Cl diffusion along the coherent interface of Ir(111) with Ru(0001), domain matching at 1:1 surface unit cells, 0° twist, Ru carrying strains of 0.5% and 0.5% by RPBE (remark: the same calculation in r2SCAN missed its lab check; an idealized interface; the defect probably lies lower away from the interface) => relative stability of the Cl interstitial/interstitialcy (energy above the lowest-energy Cl state there) 3.10 eV